crystal, case, theory, remark, result
"gaseous AlC14H32NO, the monomer of Al2(C6H14NO)2(tBu)4 (C6H14NO has SMILES CC(C)(C)NCC[O-])", "derived from a hypothetical crystal (space group P21/c, 2 formula units per primitive cell) with the packing of the Ga analogue", rev-vdW-DF2, -, permanent dipole moment 5.92 D
gaseous Ru(C2H5)(CH3)CpI(CO), -, ωB97X-D3(BJ), -, total dipole moment 5.78 D
gaseous SiF3OC(CH3)(O), -, ωB97X-D3(BJ), -, total dipole moment 3.17 D
gaseous Co(OOH)(CO)3, -, ωB97X-D3(BJ), -, total dipole moment 2.87 D
gaseous V(C10H21O)3O (C10H21O has SMILES CC(C)(C)C(C)([O-])C(C)(C)C), "from the crystal with space group C2/c, 4 formula units per primitive cell, an ordered model of a disordered crystal", rev-vdW-DF2, -, permanent dipole moment 0.99 D; d_avg(V–O) 1.732 Å
gaseous Mo(SiClF2)Cp2Cl, -, ωB97X-D3(BJ), -, total dipole moment 7.47 D
gaseous Si(N(CH3)2)(NH2)3, -, ωB97X-D3(BJ), -, total dipole moment 0.53 D
gaseous SiHF2SiHI2, -, ωB97X-D3(BJ), -, total dipole moment 0.84 D
gaseous Ir(CH3)3F3, -, ωB97X-D3(BJ), -, total dipole moment 3.97 D
gaseous LiMg(hmds)3, from the P-1 structure with 2 formula units per primitive unit cell, rev-vdW-DF2, -, permanent dipole moment 5.65 D; d_avg(Mg–N) 2.065 Å; d_avg(Li–N) 2.006 Å; mean bridged Li-Mg distance 2.647 Å
gaseous Sm(C2H12B2N)3(thf) (C2H12B2N has SMILES [BH3-][N+]([BH3-])(C)C), "from the crystal with space group Pca21, 8 formula units per primitive cell", rev-vdW-DF2, -, permanent dipole moment 4.28 D; d_avg(Sm–O) 2.515 Å; d_avg(Sm–B) 2.826 Å
gaseous Ga(CH3C(O)O)(C2H5)2, -, ωB97X-D3(BJ), -, total dipole moment 0.68 D
gaseous PtH(CH3)2I(CO), -, ωB97X-D3(BJ), "a species has a lower, rearranged form", total dipole moment 4.35 D
gaseous PtH(CH3O)(CH3)2(CO)2, -, ωB97X-D3(BJ), -, total dipole moment 2.98 D
gaseous Ir(SiH3)2(hfac)(CO), hfac: hexafluoroacetylacetonate, ωB97X-D3(BJ), -, total dipole moment 0.74 D
gaseous Pt(SiHClCH3)(CH3)2Cp, -, ωB97X-D3(BJ), -, total dipole moment 2.86 D